Simulation summary

MACE-MPA-0+D3(BJ) (machine-learned potential) predicts that In4TeSeS2 [P1] (Cm atomic arrangement with 60% mixed pairs) has a total energy with respect to the Cm configuration with 50% unlike-atom pairs of 3.276 meV per atom.
WC gives Li2PbGeS3Se [Cmm2] (Cm atomic arrangement with 44% mixed pairs) (remark: doubtful: it includes the strain energy of another functional's geometry) a total energy with respect to the Cm configuration with 50% unlike-atom pairs of 7.008 meV per atom.
r²SCAN predicts that MgAg2SnTe3Se [Amm2] (Cm order with 42% unlike pairs) has a total energy with respect to the Cm configuration with 50% unlike-atom pairs of 7.287 meV per atom.
PET-MAD-S 1.6 (machine-learned potential) predicts that ordered SnSe0.25S0.75 [Pm] (remark: doubtful: it includes the strain energy of another functional's geometry) has a total energy with respect to the Cm configuration with 50% unlike-atom pairs of 1.086 meV per atom.